* Sr4Ni4Sn7Si (Cm): SOGGA11 (remark: doubtful: it includes the strain energy of another functional's geometry) excess enthalpy over a mechanical mixture of Cmcm SrNiSi2 and Cmcm SrNiSn2 9.399 meV per atom